Computed values

compound; symmetry; method; result
wurtzite InSb; P63mc; r2SCAN+rVV10; "magnitude of the Sb quadrupole coupling constant 18.7 MHz; highest Sb NQR frequency 5.62 MHz"
Rb3U3Ge2O13; P-62c; r2SCAN+U shifted to the HSE06 gap; "ordinary refractive index at 589 nm 1.88; index of refraction for c-polarized light (589 nm) 1.94"
Ac₂ONBr; I-4m2, #119; r2SCAN+rVV10; "distance to the convex hull 15 meV per atom; cohesive energy 5.90 eV atom⁻¹; mass per unit volume 7.64 g/cc; E_form (SOC) -2.532 eV atom⁻¹"
PdFr₂Cl₅; P4/mmm, #123; r2SCAN+rVV10; "distance to the convex hull 0.0 meV per atom; mass per unit volume 4.53 g/cc"
FeTi2O2(PO4)2; P21/c; r2SCAN+U; "energy separation to the next valence band of the same spin 0.00 eV; depth of the opposite-spin valence-band top below the VBM 1.10 eV"
ZnPdEr; P-62m, #189; r2SCAN; maximum ρλ over the transport axes 20.6 ×10⁻¹⁶ Ω m²
Pt₅Pd₂Sb; Pbam, #55; r2SCAN; "average QTAIM charge of Pd 0.05 e; average QTAIM charge of Pt -0.22 e; average QTAIM charge of Sb 0.99 e"
Ba₂OClF; P3m1, #156; r2SCAN+rVV10 shifted to the HSE06 gap; "refractive index extrapolated to infinite wavelength 1.73; clamped-ion dielectric permittivity ε(∞) 3.00; RI at 589 nm 1.76; static electronic birefringence 0.024; double refraction for 589 nm light 0.025; Abbe's number 40"
Nb₆SI₉; P-1, #2; HSE06; max abs(m) in Nb atomic spheres 0.64 Bohr magnetons
Pd₃RhSr₂As₄; P-4m2, #115; r2SCAN; atomic volume 19.7 Å³/atom
ZnRhSc₂; Pmma, #51; r2SCAN; "electric field gradient Vzz at Rh -1.98 ×10²¹ V/m²; (Vxx − Vyy)/Vzz at the Rh site 0.16; electric field gradient Vzz at Zn -0.78 ×10²¹ V/m²; (Vxx − Vyy)/Vzz at the Zn site 0.07; magnitude of the Zn quadrupole coupling constant 2.31 MHz; highest Zn NQR frequency 0.693 MHz"
Ba4SbAsCl2; P2/m; r2SCAN+rVV10; "average QTAIM charge of Ba 1.37 e; average QTAIM charge of Sb -1.81 e; average QTAIM charge of As -1.87 e; average QTAIM charge of Cl -0.89 e"
Rh₄MgB₄; P4₂/nmc, #137; r2SCAN; atomic volume 11.2 Å³/atom
CrMnYO₆; P-31c, #163; r2SCAN+U; saturation magnetization 0.46 T
MnCrSc; Amm2, #38; r2SCAN; "Fermi-level DOS projected onto Sc 3d orbitals (per eV per Sc atom) 0.81; Fermi-level DOS projected onto Cr 3d orbitals (per eV per Cr atom) 0.47; Fermi-level DOS projected onto Mn 3d orbitals (per eV per Mn atom) 0.46"
AgMnSc₂; P4/mmm, #123; r2SCAN; "Sc 3d orbital occupancy per atom 1.9; band center ε_3d − EF of occupied Sc states -1.49 eV; Mn 3d orbital occupancy per atom 5.5; band center ε_3d − EF of occupied Mn states -3.12 eV; Ag 4d orbital occupancy per atom 9.7; band center ε_4d − EF of occupied Ag states -5.34 eV"